crystal; space group; theory; result; experiment
Cu(IO3)3; R-3; r²SCAN+rVV10; "density 5.49 g/cm³; cohesive energy 2.98 eV/atom"; -
CaYRu2B4; Pmn21; r2SCAN; "density 6.28 g/cm³; energy above competing phases 79 meV/atom; cohesive energy 5.93 eV/atom; states at Fermi level 0.77 per eV per atom"; -
CuMnSeI; P4/nmm; PBE; "density 4.67 g/cm³; energy above competing phases 15 meV/atom; cohesive energy 3.17 eV/atom"; -
rhombohedral SrNiTeO6; R3; r²SCAN+U; "density 4.92 g/cm³; energy above competing phases 45 meV/atom"; -
monoclinic Na3AlF6; -; r2SCAN; "density 3.02 g/cm³; energy above competing phases -34 meV/atom; cohesive energy 4.61 eV/atom"; density = 3 g/cm³ (cryolite, specific gravity)
orthorhombic OsReO4; Cmmm; r2SCAN; "density 11.14 g/cm³; cohesive energy 5.76 eV/atom; states at Fermi level 0.288 per eV per atom"; -
beta-Li3Sb; -; r2SCAN; "density 3.38 g/cm³; energy above competing phases 10 meV/atom; cohesive energy 2.55 eV/atom"; density = 3.29 g/cm³ (β)
orthorhombic Bi(HSeO3)(SeO3); Cmc21; r²SCAN+D4; "density 4.61 g/cm³; energy above competing phases 46 meV/atom"; -
K3LuCl6; R-3c; PBE; "density 2.55 g/cm³; energy above competing phases 5 meV/atom; cohesive energy 3.69 eV/atom"; -
TlSr2PoO6; P-1; r2SCAN; "density 7.48 g/cm³; cohesive energy 4.34 eV/atom; states at Fermi level 0.065 per eV per atom"; -
cubic SnO; P213; PBE; "density 5.88 g/cm³; energy above competing phases 85 meV/atom; cohesive energy 4.32 eV/atom"; SnO (P4/nmm): density = 6.4465 g/cm³ (273 K, specific gravity, calcined at 300 C), cohesive energy = 837.1 kJ/mol, or 4.338 eV per atom (atomisation enthalpy at 298 K)
orthorhombic PdAuPb; Pnma; r2SCAN; "density 14.06 g/cm³; energy above competing phases 77 meV/atom; cohesive energy 3.56 eV/atom; states at Fermi level 0.35 per eV per atom"; -
A15 Mo3Ga; -; r2SCAN; "density 9.86 g/cm³; energy above competing phases -132 meV/atom; cohesive energy 5.12 eV/atom; states at Fermi level 0.44 per eV per atom"; -
hexagonal Mn2Ni2GeAs; P-6m2; r2SCAN; "density 7.83 g/cm³; energy above competing phases 95 meV/atom; cohesive energy 4.02 eV/atom; states at Fermi level 0.49 per eV per atom"; -
tetragonal SrRe2O8; I4/m; PBE; "density 3.92 g/cm³; cohesive energy 5.94 eV/atom"; SrRe2O8 (phase not stated): density = 4.95 g/cm³
defect chalcopyrite ZnAl2Se4; -; r2SCAN; "density 4.27 g/cm³; energy above competing phases -30 meV/atom; cohesive energy 3.67 eV/atom"; density = 4.37 g/cm³ (chalcopyrite type)
rhombohedral Lu2B3; R-3m; r2SCAN; "density 9.89 g/cm³; energy above competing phases 26 meV/atom; cohesive energy 6.11 eV/atom; states at Fermi level 0.50 per eV per atom"; -
Li5NSe; P-6m2; r²SCAN+rVV10; "density 2.49 g/cm³; cohesive energy 2.94 eV/atom"; -
hexagonal KRuO3; P63/mmc; r2SCAN; "density 4.74 g/cm³; energy above competing phases -19 meV/atom; cohesive energy 4.56 eV/atom"; -
monoclinic Li3Mn2OsO6; C2/m; r²SCAN+U; "density 5.85 g/cm³; energy above competing phases 83 meV/atom"; -
triclinic GeSbH4Cl3; P1; r²SCAN+D4; "density 2.76 g/cm³; energy above competing phases 72 meV/atom"; -
NiFeBr2Cl2; Imma; r²SCAN+U; density 4.07 g/cm³; -
ThCrP; P4/nmm; r2SCAN; "density 8.71 g/cm³; energy above competing phases 321 meV/atom; cohesive energy 5.11 eV/atom; states at Fermi level 0.14 per eV per atom"; -
tetragonal ordered Cs0.1Na0.9LuO2; I-4; HSE06; density 7.44 g/cm³; -
cubic LaTe; Pm-3m; r²SCAN+rVV10; "density 7.26 g/cm³; energy above competing phases 117 meV/atom; cohesive energy 5.09 eV/atom; states at Fermi level 0.41 per eV per atom"; LaTe (cubic, Fm-3m): density = 6.68 g/cm³ (theoretical density)
cubic Rb2ReF6; Fm-3m; r²SCAN+rVV10; "density 5.08 g/cm³; energy above competing phases 37 meV/atom; cohesive energy 4.44 eV/atom"; -
hexagonal MnTcI6; P-62m; r²SCAN+U+rVV10; "density 5.22 g/cm³; energy above competing phases 38 meV/atom"; -
Cr2VS3; P63/mcm; r2SCAN; "density 4.35 g/cm³; energy above competing phases 37 meV/atom; cohesive energy 4.42 eV/atom; states at Fermi level 0.39 per eV per atom"; -
cubic Ba2CaWH6; Fm-3m; r2SCAN; "density 5.80 g/cm³; cohesive energy 3.10 eV/atom"; -
rhombohedral K7Pb8; R-3m; r2SCAN; "density 5.17 g/cm³; energy above competing phases 41 meV/atom; cohesive energy 2.21 eV/atom; states at Fermi level 0.36 per eV per atom"; -
orthorhombic LaMnNi4; Cmmm; r2SCAN; "density 8.03 g/cm³; energy above competing phases 20 meV/atom; cohesive energy 4.55 eV/atom; states at Fermi level 0.62 per eV per atom"; -
tetragonal CsCdSb; P4/nmm; HSEsol; "density 5.73 g/cm³; energy above competing phases -89 meV/atom"; -